Simulation summary

| crystal | case | functional | result |
|---|---|---|---|
| pair of neutral Al and P atoms in vacuum | lowest electronic state found, positive when P carries the partial positive charge | scalar-relativistic r2SCAN | dipole moment (0.4 Å apart) -0.37 D; dipole moment (0.45 Å apart) -2.45 D; dipole moment (0.5 Å apart) -0.58 D; dipole moment (0.6 Å apart) -0.66 D; dipole moment (0.7 Å apart) -0.76 D; dipole moment (0.8 Å apart) -0.80 D |
| gaseous YI2(OH) | name: hydroxodiiodoyttrium | ωB97M-V without VV10//ωB97X-D3(BJ) | dipole moment 3.08 D |
| gaseous PCl2(OEt) | name: dichloro(ethoxy)phosphine | ωB97M-V without VV10//ωB97X-D3(BJ) | dipole moment 2.23 D |
| gaseous PbH2 | - | PBE0-D3(BJ) | dipole moment 1.43 D; HOMO energy -6.73 eV; calculated HOMO-LUMO gap 3.89 eV; zero-point energy 23.8 kJ/mol; standard entropy at 298 K 238 J/(mol K); harmonic wavenumber of the strongest infrared band 1623 cm-1 |
| gaseous GeHEt2 | name: diethylhydridogermanium | ωB97M-V without VV10//ωB97X-D3(BJ) | dipole moment 0.86 D |
| pair of neutral Ir and Tl atoms in vacuum | lowest electronic state found, positive when Tl carries the partial positive charge | scalar-relativistic r2SCAN | dipole moment (1.6 Å apart) 0.95 D; dipole moment (1.8 Å apart) 0.95 D; dipole moment (2 Å apart) 1.36 D; dipole moment (2.2 Å apart) 2.06 D; dipole moment (2.4 Å apart) 1.10 D |
| gaseous GaMeBr | name: bromo(methyl)gallium | ωB97M-V without VV10//ωB97X-D3(BJ) | dipole moment 2.70 D |
| gaseous TaCl3(OtBu) | name: (tert-butoxo)trichlorotantalum | ωB97M-V without VV10//ωB97X-D3(BJ) | dipole moment 4.28 D |
| gaseous Sn(C7H5O2)(Me)3 (C7H5O2 has SMILES O=c1cccccc1[O-]) | from the crystal with space group P21/c, 4 formula units per primitive cell | rev-vdW-DF2 | dipole moment 2.38 D; mean Sn-O bond length 2.258 Å; mean Sn-C bond length 2.166 Å |
| gaseous Mo2(C8H18N2)3 (C8H18N2 has SMILES CC(C)[N-]CC[N-]C(C)C) | from the crystal with space group C2/c, 2 formula units per primitive cell | rev-vdW-DF2 | dipole moment 0.02 D; mean Mo-N bond length 1.979 Å; mean bridged Mo-Mo distance 2.200 Å |
| gaseous In(NiPr2)3 | - | PBE0-D3(BJ) | dipole moment 0.32 D; HOMO energy -5.42 eV; calculated HOMO-LUMO gap 5.18 eV; zero-point energy 1529.2 kJ/mol; standard entropy at 298 K 797 J/(mol K); harmonic wavenumber of the strongest infrared band 3117 cm-1 |
| pair of neutral Be and Ar atoms in vacuum | lowest electronic state found, positive when Ar carries the partial positive charge | scalar-relativistic r2SCAN | dipole moment (1.3 Å apart) 5.93 D; dipole moment (1.4 Å apart) 5.96 D; dipole moment (1.5 Å apart) 5.90 D; dipole moment (1.6 Å apart) 5.74 D; dipole moment (1.8 Å apart) 5.09 D; dipole moment (2 Å apart) 4.17 D |
| gaseous W(NtBu)2I2 | - | PBE0-D3(BJ) | dipole moment 3.69 D; HOMO energy -6.94 eV; calculated HOMO-LUMO gap 4.58 eV; zero-point energy 669.7 kJ/mol; standard entropy at 298 K 600 J/(mol K); harmonic wavenumber of the strongest infrared band 1300 cm-1 |
| gaseous CH2FCHF | name: 1,2-difluoroethyl radical | ωB97M-V without VV10//ωB97X-D3(BJ) | dipole moment 2.00 D |
| pair of neutral V and Ge atoms in vacuum | lowest electronic state found, positive when Ge carries the partial positive charge | scalar-relativistic r2SCAN | dipole moment (1.2 Å apart) -2.43 D; dipole moment (1.3 Å apart) -3.09 D; dipole moment (1.4 Å apart) -1.40 D; dipole moment (1.5 Å apart) -0.97 D; dipole moment (1.6 Å apart) -1.45 D; dipole moment (1.8 Å apart) -2.23 D |
| gaseous Ta(NtBu)(NEt2) | name: (tert-butylimido)(diethylamido)tantalum | ωB97M-V without VV10//ωB97X-D3(BJ) | dipole moment 2.76 D |
| gaseous SnMe2(NH2) | name: amidodimethyltin | ωB97M-V without VV10//ωB97X-D3(BJ) | dipole moment 0.64 D |
| gaseous TiCp(OMe)3 | name: (cyclopentadienyl)trimethoxotitanium | ωB97M-V without VV10//ωB97X-D3(BJ) | dipole moment 2.16 D |
| pair of neutral Fe and W atoms in vacuum | lowest electronic state found, positive when W carries the partial positive charge | scalar-relativistic r2SCAN | dipole moment (1.3 Å apart) 0.28 D; dipole moment (1.4 Å apart) 0.49 D; dipole moment (1.5 Å apart) 0.71 D; dipole moment (1.6 Å apart) 0.85 D; dipole moment (1.8 Å apart) 1.20 D; dipole moment (2 Å apart) 1.20 D |
| pair of neutral Rb and Au atoms in vacuum | lowest electronic state found, positive when Au carries the partial positive charge | scalar-relativistic r2SCAN | dipole moment (0.35 Å apart) -2.77 D; dipole moment (0.4 Å apart) -2.34 D; dipole moment (0.45 Å apart) -0.29 D; dipole moment (0.5 Å apart) -0.50 D; dipole moment (0.6 Å apart) -2.12 D; dipole moment (0.7 Å apart) -4.08 D |
| gaseous Zr(CH2tBu)Cl3 | - | PBE0-D3(BJ) | dipole moment 2.16 D; HOMO energy -7.82 eV; calculated HOMO-LUMO gap 5.62 eV; zero-point energy 397.1 kJ/mol; standard entropy at 298 K 495 J/(mol K); harmonic wavenumber of the strongest infrared band 413 cm-1 |
| an isolated pair of neutral Kr and Rh atoms | lowest electronic state found, positive if the Rh end is positive | scalar-relativistic r2SCAN | dipole moment (1.3 Å apart) 0.90 D; dipole moment (1.4 Å apart) 0.90 D; dipole moment (1.5 Å apart) 0.79 D; dipole moment (1.6 Å apart) 0.63 D; dipole moment (1.8 Å apart) 0.69 D; dipole moment (2 Å apart) 0.21 D |
| pair of neutral N and Al atoms in vacuum | lowest electronic state found, positive when Al carries the partial positive charge | scalar-relativistic r2SCAN | dipole moment (0.7 Å apart) -1.11 D; dipole moment (0.8 Å apart) -0.73 D; dipole moment (0.9 Å apart) -0.04 D; dipole moment (1 Å apart) 1.12 D; dipole moment (1.1 Å apart) 2.49 D; dipole moment (1.2 Å apart) 3.16 D |
| gaseous CF3I | name: trifluoroiodomethane | ωB97M-V without VV10//ωB97X-D3(BJ) | dipole moment 0.98 D |
| gaseous SiOBr | name: bromooxosilicon | ωB97M-V without VV10//ωB97X-D3(BJ) | dipole moment 3.04 D |
| pair of neutral Al and Si atoms in vacuum | lowest electronic state found, positive when Si carries the partial positive charge | scalar-relativistic r2SCAN | dipole moment (1.5 Å apart) -1.13 D; dipole moment (1.6 Å apart) -1.33 D; dipole moment (1.8 Å apart) -1.61 D; dipole moment (2 Å apart) -0.87 D; dipole moment (2.2 Å apart) -1.03 D |
| gaseous Ag(dmp) | dmp: 3-dimethylaminopropyl | PBE0-D3(BJ) | dipole moment 2.39 D; HOMO energy -5.14 eV; calculated HOMO-LUMO gap 3.71 eV; zero-point energy 436.6 kJ/mol; standard entropy at 298 K 401 J/(mol K); harmonic wavenumber of the strongest infrared band 2952 cm-1 |
| gaseous InH2(NCO) | - | PBE0-D3(BJ) | dipole moment 3.95 D; HOMO energy -8.02 eV; calculated HOMO-LUMO gap 5.90 eV; zero-point energy 65.4 kJ/mol; standard entropy at 298 K 322 J/(mol K); harmonic wavenumber of the strongest infrared band 2329 cm-1 |
| gaseous HfH(CH3O)(MeCp)2 | - | ωB97X-D3(BJ) | dipole moment 2.37 D |
| gaseous W(NtBu)2H(NMe2) | - | PBE0-D3(BJ) | dipole moment 2.11 D; HOMO energy -6.69 eV; calculated HOMO-LUMO gap 5.93 eV; zero-point energy 900.4 kJ/mol; standard entropy at 298 K 607 J/(mol K); harmonic wavenumber of the strongest infrared band 1303 cm-1 |
| an isolated pair of neutral Si and K atoms | lowest electronic state found, positive if the K end is positive | scalar-relativistic r2SCAN | dipole moment (0.15 Å apart) -1.24 D; dipole moment (0.2 Å apart) -2.55 D; dipole moment (0.25 Å apart) -3.09 D; dipole moment (0.3 Å apart) -3.47 D; dipole moment (0.35 Å apart) 1.83 D; dipole moment (0.4 Å apart) 1.26 D |
| gaseous RuOF3 | name: trifluorooxoruthenium | ωB97M-V without VV10//ωB97X-D3(BJ) | dipole moment 2.42 D |